According to PBEsol, V_Cd^{×} (site 3 of 3) in Cd3Zn2S4Te [No. 44] (30-atom cell, from the pure elements) has a formation energy of 3.56 eV.
According to PBEsol+D3(BJ), As_i^{×} in Ga3AsSb2 [No. 25] (24-atom cell, from the pure elements) (remark: doubtful: it includes the strain energy of another functional's geometry) has a formation energy of 1.81 eV.
At the r2SCAN+rVV10 level, V_O^{×} (5-fold site) in La2NiZnO6 [No. 12] (40-atom cell, from the pure elements) (remark: doubtful: it includes the strain energy of another functional's geometry) shows a formation energy of 2.79 eV.
According to r2SCAN, a neutral Ni-on-Ga antisite in La2Ni3Ga2 [P21/m] (28-atom cell, from the pure elements) has a formation energy of 0.94 eV.
At the PBEsol level, As_Sc^{×} (5-fold site) in Sc10As3Se3 [No. 189] (32-atom cell, from the pure elements) shows a formation energy of 0.31 eV.
According to r2SCAN+SOC, Y_i^{×} in LaYSc6 [No. 187] (24-atom cell, from the pure elements) (remark: doubtful: it includes the strain energy of another functional's geometry) has a formation energy of 1.33 eV.
According to MACE-MPA-0 (machine-learned potential), V_Rh^{×} (site 1 of 3) in Mo3Rh5 [No. 38] (32-atom cell, Mo-rich) has a formation energy of 2.08 eV.
According to PET-OMat-S (machine-learned potential), Hf_Mg^{×} in MgHfPd2 [No. 194] (32-atom cell, from the pure elements) has a formation energy of 0.37 eV.
At the PBEsol level, V_W^{×} (site 1 of 3) in TaNb4W5 [No. 123] (40-atom cell, from the pure elements) shows a formation energy of 3.10 eV.
According to r2SCAN, Bi_i^{×} in La5Rh2Bi [No. 69] (32-atom cell, from the pure elements) has a formation energy of -0.89 eV.
According to mBEEF, V_Ga^{×} (site 2 of 2) in Ga3AlAs2Sb2 [No. 5] (32-atom cell, from the pure elements) (remark: doubtful: it includes the strain energy of another functional's geometry) has a formation energy of 3.09 eV.
According to r2SCAN, He_i^{×} in Rb2CaCdF6 [No. 225] (40-atom cell, from the pure elements) has a formation energy of 0.49 eV.
At the LDA level, V_Co^{×} (next to 2 Al, 6 Co and 4 Ti) in Ti2Co3Al3 [No. 99] (32-atom cell, from the pure elements) (remark: doubtful: it includes the strain energy of another functional's geometry) shows a formation energy of 1.66 eV.
At the MACE-MPA-0 (machine-learned potential) level, Hf_Ru^{×} in Hf2MoRu [No. 123] (32-atom cell, from the pure elements) shows a formation energy of 2.09 eV.
According to PET-OMat-S (machine-learned potential), Se_Mo^{×} (site 1 of 2) in a sheet of WMo2Se6 (27-atom cell, from the pure elements) has a formation energy of 4.65 eV.
At the PET-MAD-S 1.6 (machine-learned potential) level, V_Sc^{×} (next to 6 N) in Sc3SnCN [No. 164] (36-atom cell, from the pure elements) shows a formation energy of 3.79 eV.
According to r2SCAN+SOC, V_Ta^{×} in TaIr2Ga [No. 123] (32-atom cell, from the pure elements) has a formation energy of 3.10 eV.
At the LDA level, a neutral Al vacancy (site 1 of 8) in Al8PAs5Sb2 [Cm] (32-atom cell, from the pure elements) (remark: doubtful: it includes the strain energy of another functional's geometry) shows a formation energy of 3.42 eV.
At the r2SCAN level, N_i^{×} in CaFe2Al3 [No. 63] (24-atom cell, from the pure elements) (remark: doubtful: it includes the strain energy of another functional's geometry) shows a formation energy of -1.36 eV.
According to r2SCAN+SOC, V_Zr^{×} in Zr2N [No. 164] (27-atom cell, N-rich) (remark: doubtful: it includes the strain energy of another functional's geometry) has a formation energy of 1.70 eV.
At the r2SCAN level, V_Rh^{×} (site 1 of 3) in Sr2Rh4Sn3Bi [No. 115] (30-atom cell, from the pure elements) shows a formation energy of 0.86 eV.
At the r2SCAN+SOC level, In_i^{×} in Y3IrPtAgIn3 [No. 143] (27-atom cell, from the pure elements) (remark: doubtful: it includes the strain energy of another functional's geometry) shows a formation energy of 2.19 eV.
At the HSE06 level, V_Sc^{×} (12-fold site) in Sc8Se [No. 189] (27-atom cell, Se-rich) (remark: doubtful: it includes the strain energy of another functional's geometry) shows a formation energy of 1.37 eV.
According to HSE06+D3(BJ), V_Se^{×} in ZrSnS3Se [No. 8] (36-atom cell, from the pure elements) (remark: doubtful: it includes the strain energy of another functional's geometry) has a formation energy of 1.76 eV.
According to N12, O_i^{×} in ScPd6Sb [No. 123] (32-atom cell, from the pure elements) (remark: doubtful: it includes the strain energy of another functional's geometry) has a formation energy of 0.09 eV.
According to r2SCAN, As_i^{×} in Pb2AsI [No. 160] (28-atom cell, from the pure elements) has a formation energy of 1.40 eV.
At the HSE06 level, V_Cl^{×} in Fr2HCl [No. 166] (28-atom cell, from the pure elements) (remark: doubtful: it includes the strain energy of another functional's geometry) shows a formation energy of 4.40 eV.
According to r2SCAN+SOC, a neutral Pd vacancy in Ba2Pd6BAs [C2/m] (30-atom cell, from the pure elements) (remark: doubtful: it includes the strain energy of another functional's geometry) has a formation energy of 0.86 eV.
At the mBEEF level, V_Ti^{×} (site 2 of 3) in LiTi3O6 [No. 146] (40-atom cell, from the pure elements) (remark: doubtful: it includes the strain energy of another functional's geometry) shows a formation energy of 2.25 eV.
At the MACE-MPA-0 (machine-learned potential) level, a neutral O interstitial in BaZnGa2Al [I-4m2] (25-atom cell, from the pure elements) shows a formation energy of -3.41 eV.
According to r2SCAN, F_i^{×} in Na2MoF6 [No. 162] (27-atom cell, from the pure elements) has a formation energy of -2.26 eV.
According to vdW-DF2, V_Ga^{×} (next to 5 Ga, 2 La and 5 Zn) in LaZn5Ga7 [No. 5] (26-atom cell, from the pure elements) (remark: doubtful: it includes the strain energy of another functional's geometry) has a formation energy of -1.33 eV.